DFT results

Calculations on NiIrGe2 (Pmn21) with r2SCAN meta-GGA yield a Ni-site V_zz of 2.84 ×10²¹ V/m², an asymmetry parameter of the electric field gradient at Ni of 0.50, a magnitude of C_Q(Ni) of 11.1 MHz and a highest NQR transition frequency for Ni of 5.80 MHz.

With r2SCAN meta-GGA, we obtain for Ca3Cu4Zn4 (I-43m) a Ca-site V_zz of -4.21 ×10²¹ V/m², an asymmetry parameter of the electric field gradient at Ca of 0.00, a magnitude of C_Q(Ca) of 4.15 MHz, a highest NQR transition frequency for Ca of 0.890 MHz, a Cu-site V_zz of -1.04 ×10²¹ V/m² and an asymmetry parameter of the electric field gradient at Cu of 0.00.